Calculated properties

Task: estimate the rev-vdW-DF2//r2SCAN+rVV10 result for the reaction PH3(g) → PH2* + H* (dissociative adsorption) at the two atoms of one dimer (bare Si and bare Si) on clean Ge(001)-2×1, with its top layer of Si (2.56 nm² cell) (remark: r2SCAN+rVV10 missed its lab check on barriers).
Answer: activation energy from the adsorbed state 0.64 eV, transition-state energy relative to the separated reactants -0.42 eV and barrier for the reverse reaction 1.66 eV

Task: estimate the HSE06 result for one H substituting for O in amorphous In-Ga-Zn oxide (In:Ga:Zn = 10:1:1) (mean over sites, E_F = E_c, versus ½O2 and ½H2) (remark: a learned potential made the glass; not checked against measurements; some of its traps are shallow in r2SCAN, and may ionise in a larger cell).
Answer: ΔE_f (charge -1) 4.87 eV

Q: What does r2SCAN+rVV10 give for the etch step (*N)3Si(NH2) + HF(g) + H2O(g) → (*N)2SiF(NH2) + *NH + H2O(g) (HF breaking the Si-N back bond, with H2O as the proton's relay) on a-Si3N4 surface model with 4.3 NH2 sites and 4.3 NH sites per nm² (scission of the 1.77 Å bond at the Si with starting Si-N bonds of 1.72, 1.75, 1.77 and 1.77 Å, in-plane cell area 1.16 nm²) (remark: its edge-sharing tetrahedra may be unusually reactive; one patch of a glass that a learned potential made; one site of one small amorphous model; the surface is metastable, as it has a lower form)?
A: The ΔZPE of reaction (isolated reactants to isolated products) is 0.13 eV.

Task: estimate the r2SCAN ΔSCF on r2SCAN+rVV10 geometries result for a surface O atom (bonded to Ga and In, and to Al of the adsorbate; 0.4 Å below the adsorbate-free surface's top heavy atom) beside the adsorbed product of the step O-AlMe(OiPr)* + H2O → O-Al(OH)(OiPr)* + CH4 (earlier: AlMe2(OiPr) monomer binds at O-H and loses Me as CH4) on am-InGaZnO4 with a surface OH concentration of 6.9 per nm² (coverage 0.86 × 10¹⁴ cm⁻²) (remark: its lab check passed, but had no case like this; one small patch, and a learned potential made the glass; the surface is metastable, as it has a lower form; the product may have lower forms).
Answer: O 1s binding energy (referenced to the vacuum level of the adsorbate-free surface, calibrated to one measured line) 535.14 eV, O 1s CLS relative to the substrate component 0.59 eV, initial-state component of the O 1s binding energy shift with respect to the substrate line -0.04 eV and final-state relaxation term in BE(O 1s) − BE(substrate O 1s) 0.63 eV

Q: What does r2SCAN+rVV10 give for wurtzite-type GaN with boron substituted on 20.8% of the cation sites (zero external stress, single Ga38B10N48 SQS cell, concerted ferroelectric switching via layered hexagonal geometry)?
A: The half of the polarisation reversal 2P_s along the c-axis is 143.4 μC/cm², the mean anion–cation relative displacement is 1.219 angstrom and the path-averaged dynamical charge of the anion is -2.95 e.

Q: What does LAK on r2SCAN geometries give for InAs (F-43m) with a substitutional scandium concentration of 1.1×10²¹ cm⁻³ (6.25% of the indium sublattice) (ordered doping with neutral centers, lattice parameters constrained to undoped r2SCAN+rVV10 values, excluding spin-orbit coupling) (remark: not checked against measurements)?
A: The change in VBM energy due to doping, with the host atom cores as reference is -0.141 eV, the unfolded spectral weight of the valence band maximum is 90 %, the projection of the VBM state onto Sc is 5.7 %, the ΔE_CBM (doped minus undoped, host cores aligned) is 0.192 eV, the Bloch spectral weight of the CB edge is 93 % and the Sc share of the CB edge is 1.1 %.

Task: estimate the HSE06 on r2SCAN geometries result for an H on metal at interstitial H (charge -1) in a-In-Zn-O (cation ratio In:Zn = 1:1) (remark: such values missed their lab check, which had only other elements; a learned potential made the glass; some sites may ionize in a larger cell; some sites include a lasting rearrangement of the glass; most sites probably have a lower form).
Answer: ²H nuclear quadrupole coupling constant C_Q (mean absolute value, 16 sites) 0.059 MHz, smallest absolute ²H quadrupole coupling constant C_Q among 16 sites 0.030 MHz, largest absolute ²H quadrupole coupling constant C_Q among 16 sites 0.097 MHz, site-to-site variation in the absolute ²H quadrupole coupling constant C_Q (1σ, 16 sites) 0.018 MHz, size of the quadrupole coupling C_Q of ²H (mean over the 3 sites where it's bonded to 2 In) 0.050 MHz and size of the quadrupole coupling C_Q of ²H (mean over the 6 sites where it's bonded to 1 In and 1 Zn) 0.073 MHz

Q: What does r2SCAN on HSE06 geometries give for an Au interstitial defect in alpha-quartz SiO2 in P3221, #154 (charge 0, spin 1/2, about C1 symmetry, nucleus: O with 2 Si at 1.63 to 1.64 Å and 1 Au at 2.33 Å, 2.33 Å from the atom with the most spin) (remark: this charge is never the stable one)?
A: The ¹⁷O quadrupole coupling constant is -5.09 MHz and the spin-up minus spin-down electron count in the atom's Voronoi cell is 0.045 electrons.

Task: estimate the rev-vdW-DF2 result for the dissociation of adsorbed CH3NCH2 into adsorbed CH2NCH2 and H on the N/Ti-terminated TiN(100) surface (remark: this method missed its lab check).
Answer: activation energy from the adsorbed reactant 0.94 eV and apparent activation energy relative to the gas-phase reactant -0.10 eV

Q: What does PBEsol ΔSCF on r2SCAN+rVV10 geometries give for an N atom (in C6H16NSi; bonded to 2 C and Si) of reacted SiH3(NiPr2) (split into C6H16NSi (on O) and H (on Hf)) on HfO2(-111) (monoclinic, clean surface) (coverage 0.76 × 10¹⁴ cm⁻²) (remark: its lab check passed, but had no case like this; other products may be lower)?
A: The N 1s binding energy (referenced to the vacuum level of the adsorbate-free surface, calibrated to one measured line) is 403.73 eV.

Q: What does HISS give for interstitial-type Hf defect near the interface of a monoclinic HfO2(001) layer on non-crystalline SiO2 (1.1 Å deep in the amorphous SiO2 measured from interface #2, number of O bonds 5 for charge +4 e and 6 for charge -2 e) (remark: one site in one model; shallow levels aren't counted; includes a wider rearrangement of the stack; the defect moves or rebonds away from this site)?
A: The stable charge state with the Fermi level at the VBM of monoclinic HfO2 is 4 e and the lowest-energy charge state with E_F at the CBM of monoclinic HfO2 is -2 e.

Task: estimate the LC-ωPBE-D3(BJ)/SMD//B3LYP-D4 result for the aqueous Ti(OH)3-OTi(OH)3 + HCl reaction (Ti–O cleavage, TiO2 cluster model) (reactants plus 3 explicit H2O, preformed etchant complex conc. 1 M, incoming group attaches to the metal first) (remark: this method missed its lab check; includes the metal's uptake of water; the metal may hold too few waters; forms with a further bridge, which can be much lower, were left out).
Answer: free energy of the pre-reaction complex with respect to the isolated reactants at 25 °C -20.1 kJ mol⁻¹, first transition-state free energy referenced to the reactants at infinite separation (titanium–chlorine bond formation, 25 °C) -5.2 kJ mol⁻¹, ΔG for forming the first intermediate, with the bond unbroken and a new non-water ligand on the metal, from the separate reactants at 25 °C -13.5 kJ mol⁻¹, free energy of the hydrogen-transfer transition state TS2 with respect to the isolated reactants at 25 °C 25.8 kJ mol⁻¹, Gibbs free energy change at 25 °C from the separated reactants to the second intermediate, with the bond intact and a new non-water ligand on the metal center 3.1 kJ mol⁻¹ and relative Gibbs energy of TS3 (Ti-O scission, 25 °C, separated reactants = 0) 31.7 kJ mol⁻¹

Q: What does RPBE on r2SCAN geometries give for Sn substituting for Ni in orthorhombic NiSi in Pnma, #62 (remark: not checked against measurements)?
A: The defect formation energy of dissolved Sn, chemical potentials fixed by bulk Sn and bulk Ni is 4.19 eV.

Q: What does one-shot HSE06 on r2SCAN+rVV10 orbitals and geometries give for a free-standing (001) film of 6 cation layers cut from polar orthorhombic (Pca21) ZrO2 (polar axis c, 1×2 cell, with 2 × (OH⁻ added on the positive face and H⁺ added on the negative face) per 53 Å² cell) (remark: not checked against measurements; sensitive to the arrangement of H; the k-mesh can miss a band edge)?
A: The ionisation energy of the positively polarised face is 7.55 eV, the IP on the negative side of the polarization is 6.64 eV, the χ (P⁺ surface) is 2.22 eV, the E_vac − E_CBM at the negative polar face is 1.30 eV and the calculated energy band gap (counting any surface states) is 5.34 eV.

Task: estimate the RPBE result for Cl-for-Ru substitution at the CSL interface of RuAl(110) and TiN(111) (N-terminated) (areal solute density 1/1.64 nm⁻², commensurate 13:21 surface cells, θ = 11.3°, ε(TiN) = 1.7%, -1.2%) (remark: the same calculation in r2SCAN missed its lab check; an idealized interface, with no sites tried inside the TiN).
Answer: Rice-Wang change in work of separation per solute atom, solute on the RuAl fracture surface (negative if embrittling) -2.72 eV

Q: What does HSE06-D3(BJ)//r2SCAN+rVV10 give for the reaction Ga(OCH3)3* + 3 H* (on O) → Ga vacancy holding 3 H + Ga(OCH3)3(g) at a top Ga atom (originally bonded to 3 O) on bare (010) face of beta-phase Ga2O3 (surface area of 1.37 nm² per cell) (remark: not checked against measurements; the surface is metastable, as it has a lower form)?
A: The ΔE_des of the etch product is 4.94 eV.

Q: What does r2SCAN molecular dynamics give for the recoil ejection of SiH from the surface of Si(111), with one H on each top Si atom, then modified (added H: 1.7 per nm²) (SiH with 3 Si-Si bonds to the surface given 9.896 eV of translational energy straight out along the normal, its Si starting 1.50 Å under the highest atom, single run in a 1.15 nm² cell at 0 K)?
A: The SiH displacement along the outward normal at t = 97.69 fs is 3.51 angstrom.

Task: estimate the PBEsol on HSE06 geometries result for Fe substituting for Hf in monoclinic HfZrO4 in Pc, #7 (polar o-phase, (001) planes stacked Hf/Zr/Hf/Zr, q = -1, spin state S = 5/2, local symmetry ~C1).
Answer: total iron spin population 4.05 electrons, total hafnium spin population 0.03 electrons, total oxygen spin population 0.88 electrons and total zirconium spin population 0.05 electrons

Q: What does rev-vdW-DF2 give for Pt/Ge(100)-p(2×2) (single adatom, clean surface with buckled dimers) (surface reactions not excluded) (remark: the same calculation in r2SCAN+rVV10 missed its lab check; an atom lies within the surface; it reacts with the surface, and a lower structure may well be missing; the program warned about an electronic state)?
A: The adsorption energy relative to the isolated gas-phase atom (positive = exothermic) is 5.12 eV.

Q: What does HSE06 give for an O-vacancy defect near the SiO2/Si(001) interface, structure 2 (3.9 Å from interface 1 in a-SiO2, coordinated by 2 Si) (remark: one site in one model)?
A: The total spin magnetisation in charge state 0 is 0.00 μB and the shortest Si-Si distance across the vacancy in charge state 0 is 2.43 angstrom.

Task: estimate the r2SCAN+rVV10 result for the reaction O(surface) + 2 HF(g) → 2 F(surface) + H2O(g) on initially bare rutile TiO2(110), after replacing 5.2 O per nm² by 2 F each (1.15 nm² cell) (remark: not checked against measurements; sensitive to the slab's thickness).
Answer: average ΔE of reaction over the coverage range from zero to the present coverage -1.56 eV and interval-averaged reaction energy (coverage from 3.5/nm² to the current coverage) -1.16 eV

Task: estimate the transition-state theory on optB88-vdW//r2SCAN+rVV10 result for the reaction Ru(tmm)(CO)3 → Ru(tmm)(CO)2* + CO* (Ru(tmm)(CO)3 = tricarbonyl(trimethylenemethane)ruthenium) at a full inhibitor layer of methanesulfonic acid (bound by MeSO3H → CH3SO3* + ½ H2; 5.4 per nm²), less one molecule per cell, on clean (111) surface of copper (at a gas pressure of 10 Pa, in a 1.48 nm² simulation cell) (remark: not checked against measurements; from a constrained structure, not a true saddle; the inhibitors move aside, over an unknown barrier; the product can fall back, so it assumes a further step that takes 1 s; the reference layer relaxed to a lower form; with estimated vibrations).
Answer: log10 of net reaction events per site per second at 150 °C, disregarding competing reactions -18.6, log10 of net reaction events per site per second at 250 °C, disregarding competing reactions -16.6 and log10 of net reaction events per site per second at 350 °C, disregarding competing reactions -16.0

Task: estimate the ωB97M-V//r2SCAN+rVV10 result for the reaction Al(CH3)2* + F* + Al(CH3)3(g) → Al(CH3)3* + AlF(CH3)2(g) at a top Al atom (originally bonded to 4 F and 2 O) on a-AlOF (for a reconstructed variant of the surface, lateral cell area 1.39 nm²) (remark: not checked against measurements; a state may be metastable; one site of one small amorphous model).
Answer: ligand uptake energy (negative = exothermic) 1.77 eV

Task: estimate the ωB97X-D3(BJ) result for the gas-phase reaction MoH2Cp2 + Si(NH2)3 → MoHCp2 + SiH(NH2)3 (second reactant: a molecular model of a K centre, which is a threefold Si with an unpaired electron; surface modeled: silicon nitride).
Answer: length of the reacting Mo–H bond in the first reactant 1.67 angstrom, Mo-H Mayer BO (reacting bond, reactant 1) 0.84 and q_Hirshfeld(Mo) in the first reactant 0.35 e

Task: estimate the r2SCAN+rVV10 result for one Zn atom on free-standing monolayer 1H-MoSe2 with two neighbouring empty Se columns (remark: not checked against measurements; assumes that the spin changes freely; leaving the opening costs more).
Answer: out-of-plane migration barrier through the layer from the landing site 0.42 eV

Q: What does r2SCAN + Boltzmann transport with a constant relaxation time give for CaCuP in P63/mmc (r2SCAN structure) (remark: this method missed its lab check on Hall coefficients for a constant mean free path; its Fermi surface is small, so slight doping could change this greatly; it has a gap, or nearly one, in some functional, so may be no metal; a component's sign depends on the scattering that is assumed; so anisotropic that a polycrystal's value can lie far from the mean)?
A: The ordinary R_H (B ∥ a, B → 0, 295 K) is 649 ×10⁻¹⁰ m³/C, the 295 K low-field ordinary Hall coefficient (B along c, electrons negative, holes positive) is 1490 ×10⁻¹⁰ m³/C and the ordinary ⟨R_H⟩ (295 K, B → 0, orientation average) is 930 ×10⁻¹⁰ m³/C.

Task: estimate the LDA result for rutile TiO2 with 4 Sc for Ti and 4 Ta for Ti in 8 formula units (lowest arrangement found, stress-free, space group P-421m, the ideal rutile cell's axes a ≤ b) (remark: the same calculation in PBEsol on the r2SCAN+rVV10 structure missed its lab check).
Answer: high-frequency dielectric constant along a 5.21, ε^∞_bb 5.21 and ε_∞ along c 5.67

Q: What does rev-vdW-DF2 give for an ordered monolayer of the thiol C11H22S (R-SH → RS* + H*, R = undec-10-enyl, H* on a surface anion) on bare (001) surface of the monoclinic polymorph of WO3 (coverage 3.69 molecules nm⁻², 2 per surface cell) (remark: this kind of calculation missed its lab check; protons moved, so the layer isn't quite the equation's product)?
A: The SAM thickness (uncoated surface's top atom to molecules' top atom, H atoms excluded) is 9.5 angstrom.

Q: What does RPBE on r2SCAN+rVV10 geometries give for one Cd atom on suspended graphene with a H-saturated double vacancy, each of its 4 edge atoms bearing one H (remark: the same calculation in r2SCAN+rVV10 missed its lab check)?
A: The −ΔE_ads at the most stable site, relative to the free atom is -0.14 eV, the transition-state energy for penetration relative to the free atom is 4.38 eV, the most favorable site energy, adatom on the perfect sheet as reference is 0.02 eV and the transition-state energy of through-layer migration, adatom on the pristine layer as reference is 4.26 eV.

Task: estimate the r2SCAN result for one H substituting for O in amorphous In-Ga-Zn oxide (In:Ga:Zn = 2:3:1) (24 electron-trapping sites sampled, Fermi level at the CBM) (remark: a learned potential made the glass; not checked against measurements).
Answer: percentage of sites with q = +1 as the lowest-energy charge state 100 %

Q: What does transition-state theory on optB88-vdW//r2SCAN+rVV10 give for the reaction HfCl4 → HfCl3* + Cl* at a full inhibitor layer of methanesulfonic acid (bound by MeSO3H → CH3SO3* + ½ H2; 6.1 per nm²), less one molecule per cell, on bare W(110) (1.48 nm² cell, gas at 10 Pa) (remark: not checked against measurements; from a constrained structure, not a true saddle; the inhibitors move aside, over an unknown barrier; the product can fall back, so it assumes a further step that takes 1 s; the top may be a constrained point on the way into the layer; with estimated vibrations)?
A: The log10 of net reaction events per site per second at 150 °C, disregarding competing reactions is 0.6, the log10 of net reaction events per site per second at 250 °C, disregarding competing reactions is -1.7 and the log10 of net reaction events per site per second at 350 °C, disregarding competing reactions is -3.6.

Task: estimate the rev-vdW-DF2 on r2SCAN+rVV10 geometries result for the reaction Si-O + H2O → Si-OH + H-O of one molecule with one Si-O bond in methylated silica glass (SiCOH) with equal numbers of methyl groups and Si atoms (simulation cell Si22C22O33H66) (one typical bond, r = 1.62 Å, θ(Si–O–Si) = 168°, nearest neighbors of attacked Si: 3 O and 1 C, of leaving O: 2 Si) (remark: barely checked against measurements; the glass is a bond-switching model; probably about 0.2 eV too low, to judge by coupled cluster on molecules).
Answer: energy of the transition state with respect to the separated reactants (free molecule and glass) 1.18 eV and activation energy relative to the molecule's lowest-energy state next to the bond 1.30 eV